r2SCAN+rVV10 gives a neutral Sr vacancy in Sr2CrNbO6 (space group C2/m) (30-atom cell, from the pure elements) (remark: not the ground state; doubtful: it includes the strain energy of another functional's geometry) a defect formation enthalpy ΔHf of 7.74 eV.

r²SCAN gives a neutral Ni-site vacancy (V(Ni)) (site 2 of 3) in Ir3Ni5 (space group #65) (32-atom supercell, Ni-rich conditions) a defect formation enthalpy ΔHf of 1.59 eV.

HSE06 predicts that a neutral Fe-site vacancy (V(Fe)) (next to 2 Co, 4 Fe, 2 Mn and 4 Ni) in MnFe4CoNi2 (space group #10) (relative to the pure elements, supercell of 32 atoms) (remark: doubtful: it includes the strain energy of another functional's geometry) has a defect formation enthalpy ΔHf of 0.52 eV.

r²SCAN gives a neutral Ba interstitial in Ba2S (space group P4/nmm) (24-atom cell, S-rich) a defect formation enthalpy ΔHf of 4.13 eV.

r²SCAN gives neutral antisite S on the Sn sublattice (S(Sn)) in PbSnS2 (space group #2) (relative to the pure elements, supercell of 32 atoms) (remark: doubtful: the cells may differ in a second way, such as a distortion that only some of them made, so their differences needn't come from the stated change) a defect formation enthalpy ΔHf of 0.90 eV.

r2SCAN+D3(BJ) predicts that a neutral S-site vacancy (V(S)) (site 4 of 4) in TaMoS4 (space group #1) (relative to the pure elements, supercell of 36 atoms) has a defect formation enthalpy ΔHf of 3.08 eV.

HSE06 gives a neutral Ge-site vacancy (V(Ge)) (4-fold site) in La2NbIr4Ge3 (space group #115) (relative to the pure elements, supercell of 30 atoms) (remark: doubtful: it includes the strain energy of another functional's geometry) a defect formation enthalpy ΔHf of 3.64 eV.

PBEsol gives a neutral native In interstitial (In(i)) in Ca2InBi5 (space group #139) (relative to the pure elements, supercell of 32 atoms) a defect formation enthalpy ΔHf of 1.57 eV.

r²SCAN gives neutral antisite Zn on the Ca sublattice (Zn(Ca)) (12-fold site) in Ca2Ag5Zn2 (space group #123) (relative to the pure elements, supercell of 36 atoms) a defect formation enthalpy ΔHf of 0.66 eV.

r2SCAN+rVV10 predicts that a neutral O vacancy (site 3 of 4) in MgHfTi2O7 (space group C2) (33-atom cell, from the pure elements) (remark: doubtful: it includes the strain energy of another functional's geometry) has a defect formation enthalpy ΔHf of 6.16 eV.

PBEsol predicts that a neutral Sc-site vacancy (V(Sc)) (site 3 of 6) in MgSc3N (space group #1) (relative to the pure elements, supercell of 30 atoms) has a defect formation enthalpy ΔHf of 1.58 eV.

AM05 predicts that a neutral Rh-site vacancy (V(Rh)) (8-fold site) in Mg4Rh3Ni (space group #166) (relative to the pure elements, supercell of 32 atoms) (remark: doubtful: it includes the strain energy of another functional's geometry) has a defect formation enthalpy ΔHf of 1.00 eV.

r²SCAN gives a neutral native O interstitial (O(i)) in Ti3Cu2O (space group #213) (relative to the pure elements, supercell of 24 atoms) a defect formation enthalpy ΔHf of -3.32 eV.

r²SCAN predicts that a neutral Si-site vacancy (V(Si)) in La3RhIn3Si2 (space group #157) (relative to the pure elements, supercell of 27 atoms) has a defect formation enthalpy ΔHf of 1.48 eV.

r²SCAN predicts that neutral antisite Zn on the Au sublattice (Zn(Au)) (8-fold site) in SrAu4Zn6 (space group #187) (relative to the pure elements, supercell of 33 atoms) has a defect formation enthalpy ΔHf of 0.66 eV.

r²SCAN gives a neutral Sr-site vacancy (V(Sr)) in Sr2Au6Zn3 (space group #167) (relative to the pure elements, supercell of 44 atoms) a defect formation enthalpy ΔHf of 3.42 eV.

vdW-DF2 gives a neutral Si-site vacancy (V(Si)) (site 3 of 4) in Sn2Si4C3Ge3 (space group #6) (relative to the pure elements, supercell of 24 atoms) (remark: doubtful: it includes the strain energy of another functional's geometry) a defect formation enthalpy ΔHf of -1.21 eV.

r²SCAN predicts that neutral antisite Ga on the In sublattice (Ga(In)) (next to 2 P and 2 Sb) in In2Ga3P2Sb3 (space group #8) (relative to the pure elements, supercell of 30 atoms) has a defect formation enthalpy ΔHf of 0.05 eV.

HSE06 predicts that neutral antisite Al on the P sublattice (Al(P)) in InAl2NP2 (space group #119) (relative to the pure elements, supercell of 30 atoms) (remark: doubtful: it includes the strain energy of another functional's geometry) has a defect formation enthalpy ΔHf of 3.57 eV.

LDA gives a neutral Sb vacancy in Ti5GaSb2 (space group I4/mcm) (32-atom cell, from the pure elements) (remark: doubtful: it includes the strain energy of another functional's geometry) a defect formation enthalpy ΔHf of 4.41 eV.

PET-OMat-S (machine-learned potential) gives a neutral C vacancy (site 4 of 5) in Ta3TiVC5 (space group R3m) (40-atom cell, from the pure elements) a defect formation enthalpy ΔHf of 0.73 eV.

r²SCAN predicts that neutral antisite vanadium on the Mn sublattice in V4W3Mn (space group #123) (relative to the pure elements, supercell of 32 atoms) has a defect formation enthalpy ΔHf of 0.01 eV.

r²SCAN gives a neutral Br-site vacancy (V(Br)) (4-fold site) in Li2FeBr4 (space group #65) (relative to the pure elements, supercell of 28 atoms) (remark: doubtful: the run may have ended in a false, metastable or unconverged electronic or spin state) a defect formation enthalpy ΔHf of 2.98 eV.

LDA predicts that neutral antisite Al on the In sublattice (Al(In)) in InAlB2N4 (space group #6) (relative to the pure elements, supercell of 32 atoms) (remark: doubtful: it includes the strain energy of another functional's geometry) has a defect formation enthalpy ΔHf of -3.48 eV.